Calculated properties

Crystal & Symmetry & System & Functional & Remark & Result \\
\hline
cubic Rh & #225 & random distribution of Zn on the Rh sublattice, 2.9 per 100 lattice sites & r²SCAN on PBEsol geometries & - & rough share of the projected density of states at the Fermi level (on Rh) 100 %; rough share of the projected density of states at the Fermi level (on Zn) 0.0 % \\
exchange reaction Al(CH$_{3}$)$_{2}$Cl(g) + SiCl(CH$_{3}$)$_{3}$(g) → Al(CH$_{3}$)Cl$_{2}$(g) + Si(CH$_{3}$)$_{4}$(g) & - & - & transition-state theory with Eckart tunneling on PW6B95-D3(BJ)//ωB97X-D3(BJ) & not checked against measurements & log10 of the rate constant in cm³ molecule⁻¹ s⁻¹ (100 °C, high-pressure limit) -26.6; log10 of the rate constant in cm³ molecule⁻¹ s⁻¹ (200 °C, high-pressure limit) -24.3; log10 of the rate constant in cm³ molecule⁻¹ s⁻¹ (300 °C, high-pressure limit) -22.7; log10 of the rate constant in cm³ molecule⁻¹ s⁻¹ (400 °C, high-pressure limit) -21.6 \\
fluorinated monoclinic HfO$_{2}$(001) with 7.6 × 10¹⁴ bridging F atoms/cm² & - & surface Hf atom (bonded to 4 O and 2 F, and to F of the adsorbate; 1.1 Å below the adsorbate-free surface's top heavy atom; one of 2 alike) beside reacted hexafluorobutadiene (split into C4F5 (on Hf and O) and F (on Hf)), coverage 0.95 per nm² & r²SCAN+rVV10 & one of several forms of this termination; the surface is metastable, as it has a lower form; other products may be lower & shortest bond length Hf-O 1.92 Å; longest bond length Hf-O 2.20 Å; shortest bond length Hf-F 2.09 Å; longest bond length Hf-F 2.14 Å; bond length Hf-F (to the adsorbate) 2.35 Å \\
m-HfO$_{2}$(010) between two Mo(110) contacts (5.6 extra O/nm²) & - & added O atom (bonded to 1 Hf at 1.98 Å and 2 Mo at 2.00 to 2.06 Å; 1.5 Å outside the electrode's outer plane) at interstitial O (1.5 Å outside the electrode's outer plane) in a stack & r²SCAN ΔSCF & atoms' shifts narrowly missed their lab check; one small model of the interface; the shift's zero is unsure by a few tenths of an eV & core-level O 1s binding-energy shift (relative to the mean line 3 to 5.5 Å from the metal in the monoclinic HfO2(010) without the defect) -0.91 eV \\
In-Ga-Zn oxide (amorphous, 2:3:1 metal atomic ratio) & - & Ga atom (bonded to 5 O; 3.71 Å from the defect) at interstitial H (charge -1; as H on metal; nearest metals Ga at 1.6 Å, In at 1.9 Å, Ga at 2.9 Å, In at 3.3 Å and Ga at 3.4 Å) & HSE06 on r²SCAN geometries & such values missed their lab check; a learned potential made the glass; usually not the lowest form at this charge; includes a lasting rearrangement of the glass & quadrupole coupling C_Q of ⁷¹Ga -10.9 MHz \\
additional nickel atom in the amorphous Ta$_{2}$O$_{5}$ matrix & - & charge +2, mean over cells' lowest sites & r2SCAN & this method missed its lab check; a learned potential made the glass & distance from Ni to its nearest atom 1.96 Å \\
alpha-Al2O3 & R-3c & Sn on Al's site, net spin 0 μB at charge +1 and 1 μB at charge 0 & HISS & one charge is never the lowest (negative U); this method missed its lab check & transition level above valence band (+1/0) 6.82 eV; transition level below conduction band (+1/0) 2.62 eV \\
amorphous phase of Y$_{2}$Si$_{2}$O$_{7}$ & - & reaction Si-O + HF → Si-F + H-O of one molecule with one Si-O bond, at one 1.58 Å bond picked for a low transition state, with the attacked Si bonded to 4 O, and the leaving O to 1 Si and 2 Y at angles of 99° and 158° to the bond & r²SCAN on r²SCAN+rVV10 geometries & the same calculation in r2SCAN+rVV10 missed its lab check on reaction energies; a learned potential made the glass; other bonds change too; the search is unsure in glasses with a metal; the molecule splits at another bond first; the attacked bond doesn't fully break & reaction energy (from the free gas and the empty glass, negative if favourable) -0.33 eV \\
reaction H2* + Cl* → HCl* + H* on Al/Cu-terminated η2-CuAl(001) (axes b < c < a) & - & - & rev-vdW-DF2 & not checked against measurements & reaction energy (each species adsorbed separately) 1.30 eV \\
reaction AlH3(N(CH3)3)* → AlH3* + N(CH3)3* on Al/Ni-terminated NiAl(110) precovered with 1.2 iPr-dad per nm² & - & 1.64 nm² cell, iPr-dad: 1,4-diisopropyl-1,4-diazabutadiene & rev-vdW-DF2 & the barrier may be too high, as the path starts above the reactants' lowest state & Al-N distance in the transition state (breaking bond) 3.42 Å; magnitude of the transition state's imaginary frequency (rigid slab) 10 cm-1; net Bader charge on the adsorbate in the transition state -0.02 e; zero-point correction to the forward barrier -0.11 eV \\
rhombohedral Pb$_{2}$ZrTiO$_{6}$ & #160 & substitutional Au impurity at the Zr site & r2SCAN & - & Bader charge of the Au atom (defect charge +1) 1.70 e; Bader charge of the Au atom (defect charge -3) 0.41 e \\
Y- and P-codoped o-HfO$_{2}$ (Pca2₁), Y at 3.12% and P at 3.12% of the cation sublattice & - & stress-free, one quasi-random Hf30YPO64 cell & PBEsol & not checked against measurements & lattice constant a 5.242 Å; lattice constant b 5.026 Å; lattice constant c 5.063 Å \\